We ran HSE06 hybrid DFT on L21 SnPd2Hf and found that its density of states within about 0.2 eV of the Fermi level is 0.303 states/eV per atom and its mean Fermi velocity is 6.327 10⁵ m/s.